First-principles data

crystal, system, method, remark, activation barrier relative to the adsorbed state [eV], saddle-point energy relative to the isolated reactants [eV], maximum activation energy from any minimum along the reaction path [eV]
amorphous SiO2 with 4.1 OH/nm², "reaction O-H* + SiMe3(NHSiMe3) → O-SiMe3* + SiMe3(NH2) (SiMe3(NHSiMe3) = hexamethyldisilazane), surface cell area 1.45 nm²", optB88-vdW//r²SCAN+rVV10, r2SCAN+rVV10 missed its lab check on barriers; one patch of a glass that a learned potential made; the reference surface relaxed to a lower form; the slab has a lower form, 0.50, -0.88, 0.61